Ag6SnSb [P4/mmm], Pb substituting for Sn, 1 in 4 / DFT-PBEsol / substitution energy 0.46 eV
Cu5RuTi6 [#35] / DFT-r2SCAN / calculated band gap 0.00 eV
B2CaS4 [#9] / DFT-HSE06 / calculated widest gap near the Fermi level 3.571 eV / calculated gap between filled and empty levels 3.571 eV
PtSbSe(0 1 0) [#31], 10.3 Å film / DFT-r2SCAN / surface energy 1.30 J/m2
Hf2IrSi2(1 0 0) [#71], 5.6 Å film / DFT-r2SCAN / calculated band gap 0.00 eV
I2KTl [#166], lead substituting for thallium, 1 in 7 / DFT-HSE06 / calculated widest gap near the Fermi level 2.741 eV / calculated gap between filled and empty levels 0.845 eV / net spin moment of the cell 1 μB
AsBa2F2PRu2 [#74] / OFR2 (remark: doubtful: it includes the strain energy of another functional's geometry) / energy of mixing from BaRuPF and BaRuAsF in the P4/nmm structure -0.931 meV/atom
Cs2SbTl(1 0 0) [#44], 13.8 Å film / HLE16 / ionization potential 2.20 eV
AgAuCu2(1 1 0) [#47], 8.8 Å film / rVV10 / work function 5.07 eV
In6AlAs2Sb5 [Cm], neutral In-on-Sb antisite (site 1 of 5), 42-atom cell, from the pure elements / SevenNet-0 (machine-learned potential) / formation energy 0.80 eV
MgScCu2 [Fm-3m], (110) surface, 4.5 Å film / optB88-vdW (remark: doubtful: it includes the strain energy of another functional's geometry) / surface energy 1.51 J/m2
CoFeNi2(11-20) [#164], 6.2 Å film / DFT-HSE06 (remark: doubtful: the run may have ended in a false, metastable or unconverged electronic or spin state) / work function 3.75 eV
O3PTl(0 0 1) [#14], 12.1 Å film / DFT-r2SCAN / ionization potential 6.97 eV
stage-2 C12Li / rev-vdW-DF2 / formation energy -0.06 eV/atom
Pd2SnTi, (110)-oriented slab, about 9 Å thick, with Fe for the outermost Pd / MVS (remark: doubtful) / work function 4.23 eV
Ba2Ag2Al2Ga3Sn [C2] / BEEF-vdW / density of states within about 0.4 eV of the Fermi level 0.404 states/eV per atom